Task: estimate the HISS result for Pd₅AgSe (P4/mmm).
Answer: lowest zone-center optical phonon frequency (negative if imaginary) 81.48 cm⁻¹

Task: estimate the DFT-PBEsol result for Cu2HgSiS4 (Pc) (+3% shear strain between [001] and [010]).
Answer: lowest zone-center optical phonon frequency (negative if imaginary) 37.79 cm⁻¹

Task: estimate the DFT-r2SCAN result for InB3Sb4 (R3m) (at 10 GPa).
Answer: lowest zone-center optical phonon frequency (negative if imaginary) 11.22 cm⁻¹

Q: What does DFT-PBEsol give for Ga₂Al₅P₇ (R3m)?
A: The lowest zone-center optical phonon frequency (negative if imaginary) is 49.47 cm⁻¹, the mean high-frequency relative permittivity is 8.932, the mean κ_lat (T = 300 K) is 42.81 W/m-K, the κL (⊥ c, 300 K) is 50.67 W/m-K, the lattice thermal conductivity in the c direction at room temperature is 27.08 W/m-K and the average lattice thermal conductivity of the isotopically pure crystal at room temperature is 43.62 W/m-K.

Q: What does DFT-PBEsol give for TiCu₂Al₃ (Pm)?
A: The lowest zone-center optical phonon frequency (negative if imaginary) is 108.7 cm⁻¹, the λep is 0.274 and the electron MFP at room temperature is 10.24 nm.

Q: What does rVV10 give for ordered SnSSe₀.₅Te₀.₅ (P3m1) (using the Ti₂S₂SeTe cell parameters)?
A: The lowest zone-center optical phonon frequency (negative if imaginary) is 38.15 cm⁻¹.

Task: estimate the HISS result for cubic calcium stannate.
Answer: lowest zone-center optical phonon frequency (negative if imaginary) -124.0 cm⁻¹

Task: estimate the DFT-HSE06 result for Li₂GaBS₄ (I4̄).
Answer: lowest zone-center optical phonon frequency (negative if imaginary) 136.3 cm⁻¹

Q: What does DFT-PBEsol give for Mo₂IrNi (Pmm2)?
A: The lowest zone-center optical phonon frequency (negative if imaginary) is 117.6 cm⁻¹, the λep is 0.373 and the electron MFP at room temperature is 6.077 nm.

Task: estimate the DFT-PBEsol result for Zn2Cd2Se3Te (Pm).
Answer: lowest zone-center optical phonon frequency (negative if imaginary) 22.71 cm⁻¹

Task: estimate the PET-MAD-S 1.6 (machine-learned potential) result for PbGe₂ (I4₁/amd) (remark: metallic, and in good metals electrons carry most of the heat; the lattice part leaves out scattering by electrons, so may be too high).
Answer: lowest zone-center optical phonon frequency (negative if imaginary) 35.90 cm⁻¹, mean κ_lat (T = 300 K) 11.54 W/m-K, κL (⊥ c, 300 K) 12.99 W/m-K, lattice thermal conductivity in the c direction at room temperature 8.636 W/m-K and average lattice thermal conductivity of the isotopically pure crystal at room temperature 11.84 W/m-K

Task: estimate the PET-MAD-S 1.6 (machine-learned potential) result for Ag₃TaSe₂Te₂ (Cmm2).
Answer: lowest zone-center optical phonon frequency (negative if imaginary) 32.72 cm⁻¹, mean κ_lat (T = 300 K) 0.996 W/m-K and average lattice thermal conductivity of the isotopically pure crystal at room temperature 0.998 W/m-K

Task: estimate the SevenNet-l3i5 (machine-learned potential) result for Nb8Tl (Fmmm) (on the lattice of Nb8Al).
Answer: lowest zone-center optical phonon frequency (negative if imaginary) 63.46 cm⁻¹

Task: estimate the MACE-MPA-0 (machine-learned potential) result for V₄N₂PAs (P6̄m2).
Answer: lowest zone-center optical phonon frequency (negative if imaginary) 97.62 cm⁻¹

Q: What does rVV10 give for PdAlF6 (C2/m)?
A: The lowest zone-center optical phonon frequency (negative if imaginary) is 87.86 cm⁻¹.

Task: estimate the SOGGA result for Sc₃Zr (Pm3̄m).
Answer: lowest zone-center optical phonon frequency (negative if imaginary) 144.4 cm⁻¹

Task: estimate the DFT-r2SCAN result for Ti₄Nb₇Mo (I4/mmm).
Answer: lowest zone-center optical phonon frequency (negative if imaginary) -44.33 cm⁻¹

Q: What does HSE06+D3 give for GaBrI₂ (Cm)?
A: The lowest zone-center optical phonon frequency (negative if imaginary) is 27.30 cm⁻¹.

Task: estimate the DFT-PBEsol result for CaLaPdZn2 (Imm2) (+2.4% biaxial strain in the (100) plane).
Answer: lowest zone-center optical phonon frequency (negative if imaginary) 70.39 cm⁻¹

Task: estimate the PET-OMat-S (machine-learned potential) result for Ga₃PSb₂ (P3m1) (applied [0001]–[112̄0] shear of +3%).
Answer: lowest zone-center optical phonon frequency (negative if imaginary) 38.74 cm⁻¹

Q: What does rigid-ion Morse (force field) give for BaAl2O4 (P6322) (-0.75% uniaxial strain along [1-100])?
A: The lowest zone-center optical phonon frequency (negative if imaginary) is 53.44 cm⁻¹.

Q: What does DFT-r2SCAN give for LiICl₂ (R3̄m) (remark: doubtful: it relaxed to a cell whose proportions differ from the given one's by over 8%)?
A: The lowest zone-center optical phonon frequency (negative if imaginary) is -141.0 cm⁻¹.

Q: What does MACE-MPA-0 (machine-learned potential) give for ordered In₀.₅Al₀.₅P₀.₅Sb₀.₅ (R3m) (+2.4% uniaxial strain parallel to [11̄00])?
A: The lowest zone-center optical phonon frequency (negative if imaginary) is 32.06 cm⁻¹.

Task: estimate the GFN1-xTB (tight binding) result for platinum(II) sulfide (P4₂/m) (-3% uniaxial strain parallel to [110]).
Answer: lowest zone-center optical phonon frequency (negative if imaginary) 58.22 cm⁻¹